Calculated properties

## Cu5IrNi (Cm, #8)
r²SCAN results
mean nearest-neighbour (NN) distance of copper for a coordination number of 12: 2.556 Å

## Ag3Cu2Pt (Cm, #8)
r²SCAN results
mean nearest-neighbour (NN) distance of copper for a coordination number of 12: 2.724 Å
mean nearest-neighbour (NN) distance of silver for a coordination number of 12: 2.809 Å

## CuNi4Rh3 (Cmmm, #65)
GGA-PBEsol results
mean nearest-neighbour (NN) distance of copper for a coordination number of 12: 2.546 Å

## MoAl3Cu2 (Imm2)
GGA-PBEsol results
mean nearest-neighbour (NN) distance of copper for a coordination number of 12: 2.738 Å

## Co2Cu3Pt4 (C2/m, #12)
r²SCAN results
mean nearest-neighbour (NN) distance of copper for a coordination number of 12: 2.661 Å

## PdCu3Au (Cm)
r²SCAN results
mean nearest-neighbour (NN) distance of copper for a coordination number of 12: 2.670 Å
mean nearest-neighbour (NN) distance of gold for a coordination number of 12: 2.686 Å

## Ag2Cu2LiZn4 (Immm, #71)
r²SCAN results
mean nearest-neighbour (NN) distance of copper for a coordination number of 12: 2.715 Å

## Ag2CoCu3Ni6Sn4 (Cm, #8)
GGA-PBEsol results
mean nearest-neighbour (NN) distance of copper for a coordination number of 12: 2.678 Å
mean nearest-neighbour (NN) distance of cobalt for a coordination number of 12: 2.685 Å

## La2Cu5Au (Amm2)
r²SCAN results
mean nearest-neighbour (NN) distance of copper for a coordination number of 12: 2.956 Å

## Cu3Ir4Ni (Fmm2, #42)
r²SCAN results
mean nearest-neighbour (NN) distance of copper for a coordination number of 12: 2.643 Å

## AuCu7In (Imm2, #44)
GGA-PBEsol results
mean nearest-neighbour (NN) distance of copper for a coordination number of 12: 2.635 Å